First-principles data

hP12-WB2 in P63/mmc, Ge substituting for W, 1 in 16 | HSE06 hybrid DFT | substitutional energy 4.72 eV
YIrGe in Pnma, neutral Ir vacancy, 24-atom cell | BEEF-vdW | density of states within about 0.4 eV of the Fermi energy 0.504 states/eV per atom